First-principles data

compound & system & theory & result \\
\hline
α-Al2O3 & hydrogen-on-oxygen substitution, charge state -1, H relaxed off-center, resembling an interstitial–vacancy pair & PBEsol & interatomic distance between H and the 4th nearest of the aluminum atoms neighboring it or its starting position 2.59 Å; H–Al bond-stretching force constant (4th closest Al atom among the neighbours of H and of its original site) -0.1 eV/Å²; interatomic distance between H and the 5th nearest of the aluminum atoms neighboring it or its starting position 3.48 Å; H–Al bond-stretching force constant (5th closest Al atom among the neighbours of H and of its original site) -0.5 eV/Å² \\
AlN & hydrogen-on-nitrogen substitution, q = -1, S = 1/2, H displaced into an interstitial-vacancy-like configuration & r²SCAN & interatomic distance between H and the 5th nearest of the aluminum atoms neighboring it or its starting position 2.45 Å; H–Al bond-stretching force constant (5th closest Al atom among the neighbours of H and of its original site) -1.1 eV/Å²; interatomic distance between H and the 4th nearest of the nitrogen atoms neighboring it or its starting position 2.48 Å; H–N bond-stretching force constant (4th closest N atom among the neighbours of H and of its original site) 2.4 eV/Å²; interatomic distance between H and the 6th nearest of the aluminum atoms neighboring it or its starting position 3.15 Å; H–Al bond-stretching force constant (6th closest Al atom among the neighbours of H and of its original site) 0.0 eV/Å² \\